barium calcium telluride (BaCaTe2) (space group P4/mmm) was studied in HSE06, where its calculated band gap equals 2.34 eV.

Within M08-HX, Ag3AuSeTe (space group R3) (+1.6% biaxial (0001) strain at constant perpendicular cell length) is found to have a calculated band gap of 3.71 eV.